formula, symmetry, case, theory, remark, result
diffusion of Mg along the coincidence interface between Rh(111) and N-terminated TiN(111), -, "matched at 16:13 surface cells, rotated by 13.9°, TiN strained by -0.4% and -0.4%", RPBE, the same calculation in r2SCAN missed its lab check; an idealized interface, segregation energy from its most stable site in bulk Rh (negative if bound) -1.05 eV
Ru, P63/mmc, "Ge randomly substituted for Ru, 3.1 per 100 lattice sites, atoms at rest, averaged over directions", PBEsol + Kubo-Greenwood, -, residual resistivity 23.7 μΩ cm; residual resistivity per defect concentration 7.6 μΩ cm per % of sites
V_O near the a-Al2O3/bixbyite-In2O3(001) interface, -, "0.1 Å into the bixbyite In2O3 from interface 2, at a site bonded to 1 Al + 2 In", r2SCAN, one site in one model; the same calculation in HSE06 missed its lab check, effective correlation energy U (charge +1) -0.25 eV
Si dangling bond (backed by two O and one Si) with P in place of the Si near the interface of SiO2 on Si(001) (model 2), -, 0.9 Å into the amorphous SiO2 from interface 1, HSE06, one site in one model, "net spin moment (charge state 0) 0.00 μB; length of the P atom's shortest bond, to O (charge state 0) 1.625 Å; intrinsic atomic orbital (IAO) charge of the P atom (charge state 0) 0.91 e"
4H-SiC (P63mc) with V on 1.56% of the Si sites (7.6×10²⁰ cm⁻³), -, "periodic array of neutral dopants, site beside 4 C (quasi-cubic), at the undoped r2SCAN lattice, site symmetry m, no spin-orbit coupling", r2SCAN, "not checked against measurements; another form is close in energy, and other methods may prefer it", mean energy of the minority-spin V d level in the conduction band (above the valence band edge) 3.04 eV; bottom of the minority-spin V d level in the conduction band (above the valence band edge) 2.38 eV; top of the minority-spin V d level in the conduction band (above the valence band edge) 4.48 eV; filling of the minority-spin V d level in the conduction band 0.0 %; share on V of the minority-spin V d level in the conduction band 58 %
"zinc- and tin-codoped wurtzite GaN, with 8.33% and 8.33% of cation sites occupied, respectively", -, "stress-free, one quasi-random Ga40Zn4Sn4N48 cell, uniform polarization reversal through the layered hexagonal structure", r2SCAN, not checked against measurements, "switching barrier 428.1 meV per formula unit; energy of the reversed state relative to the start, with the dopants left in place 1.3 meV per formula unit; spontaneous polarization (half the charge switched along c) 130.0 μC/cm²"
surface reaction H2O(ads) + F(ads) → HF(ads) + OH(ads) on Rh(111) bearing 11.9 preadsorbed F per nm², -, 1.01 nm² cell, r2SCAN+rVV10//rev-vdW-DF2, "the same calculation in rev-vdW-DF2 missed its lab check on clean surfaces' barriers; the barrier may be too low, as DFT didn't follow the whole path; the slab's lower magnetic state isn't used", activation barrier from the separately adsorbed reactants 0.97 eV
a-InGaZnO (In:Ga:Zn = 2:1:3), -, "O atom (neighbours Ga at 1.85 Å (which has 4 O), Zn at 1.99 Å (4 O), Zn at 2.05 Å (4 O), Zn at 2.06 Å (4 O)), defect-free, quenched sample 3", r2SCAN ΔSCF, not checked against measurements; a learned potential made the glass, core-level O 1s binding-energy shift (relative to its element's mean in the defect-free film) 0.68 eV
α-Ga2O3 (R-3c) with F on 1.04% of the O sites (6.5×10²⁰ cm⁻³), -, "periodic array of neutral dopants, at the undoped r2SCAN lattice", r2SCAN, not checked against measurements, change from spin-orbit coupling in the Fermi level's depth in the band (undoped host with as many electrons in rigid bands) 0.000 eV
"oxidative addition of HI to Ir(C2H4)(acac) in the gas phase, giving IrH(C2H4)(acac)I", -, acac: acetylacetonate, collision theory for hard spheres 5 Å across, "not checked against measurements; no saddle was found, and the real rate may be far lower; may be far slower at low pressure", "log10 of an upper bound on the rate constant in cm³ molecule⁻¹ s⁻¹ (100 °C, high-pressure limit) -9.6; log10 of an upper bound on the rate constant in cm³ molecule⁻¹ s⁻¹ (200 °C, high-pressure limit) -9.6; log10 of an upper bound on the rate constant in cm³ molecule⁻¹ s⁻¹ (300 °C, high-pressure limit) -9.5; log10 of an upper bound on the rate constant in cm³ molecule⁻¹ s⁻¹ (400 °C, high-pressure limit) -9.5"
InGaZnO4 in a low-density amorphous state at 4.75 g/cm³, -, "Zn atom (with a share of the trapped electrons; neighbours O at 1.97, 2.06 and 2.10 Å; nearest metal Ga at 2.45 Å; 2.72 Å from the defect) at interstitial H (charge -1; as a hydroxyl; nearest metals Zn at 2.6 Å, Zn at 2.7 Å, In at 3.0 Å, Ga at 3.5 Å and In at 3.8 Å)", r2SCAN ΔSCF, "not checked against measurements; a learned potential made the glass; the structure isn't a minimum in HSE06; metals trap two of the electrons, and in HSE06 such forms are almost never as stable as charge +1; includes a lasting rearrangement of the glass; without the cell's charged background, about 0.2 eV higher per unit of positive charge", core-level Zn 2p binding-energy shift (relative to its element's mean in the defect-free film) -0.04 eV
zirconium-doped wurtzite ZnO (2.08% of the cation sites) with 2.08% compensating cation vacancies, -, "stress-free, one quasi-random Zn46ZrO48 cell, lowest unconstrained path found for polarization reversal in 48 formula units", HSE06 on r2SCAN+rVV10 geometries, -, calculated band gap (at the transition state) 2.43 eV